DFT results

We ran r2SCAN meta-GGA on Pd substituting for Pt (4-fold site) in Ca2 Pt3 Si4 Ti1 in C222 (1 of 9 replaced) and found that its density of states within about 0.4 eV of the Fermi level is 0.453 states/eV per atom.
We ran vdW-DF-cx on Au substituting for Co (6-fold site) in Co7 Hf4 Si6 in Im-3m (1 of 14 replaced) and found that its density of states within about 0.4 eV of the Fermi level is 0.558 states/eV per atom.
When In substituting for Fe in FeSi (iron monosilicide) in Pm-3m (1 of 16 replaced) is calculated with DFT (PBEsol), the density of states within about 0.4 eV of the Fermi level is 0.661 states/eV per atom.
When Cu1 Ni1 Si2 Zr1 in I-4m2 is calculated with r2SCAN+rVV10, the density of states within about 0.4 eV of the Fermi level is 0.284 states/eV per atom.
When Nb2Fe in I4/mmm is calculated with HSE06 hybrid DFT, the density of states within about 0.4 eV of the Fermi level is 0.500 states/eV per atom, the spin polarisation near the Fermi level is 18.94 % and the largest spin moment on one atom is 2.531 μB.
When Mn substituting for Sc in UScS3 in Cmcm (1 in 6) is calculated with DFT (PBEsol), the density of states within about 0.4 eV of the Fermi level is 1.313 states/eV per atom, the spin polarisation near the Fermi level is 79.42 %, the net spin moment of the cell is 18.61 μB and the largest spin moment on one atom is 3.671 μB.
We ran r2SCAN meta-GGA on Sr2AgGa3 in Fmmm and found that its density of states within about 0.4 eV of the Fermi level is 0.542 states/eV per atom.
We ran OFR2 on a neutral P-on-As antisite defect in As3 La8 P1 Se4 in R-3m (32-site supercell) and found that its density of states within about 0.4 eV of the Fermi level is 0.443 states/eV per atom.